## pristine copper (111) substrate, surface Cu atom (bonded to 9 Cu, and to Cl of the adsorbate; 0.1 Å above the adsorbate-free surface's top heavy atom; one of 3 alike) beside the adsorbed product of the step MoO2Cl2 → MoO2Cl* + Cl*, coverage = 1.14/nm2
RPBE ΔSCF on r2SCAN+rVV10 geometries results
remark: its lab check passed, but had no case like this; the product may have lower forms
core-level Cu 2p3/2 binding energy (from the Fermi level, calibrated to one measured line): 932.58 eV
core-level Cu 2p3/2 binding-energy shift (relative to the substrate's own line): -0.23 eV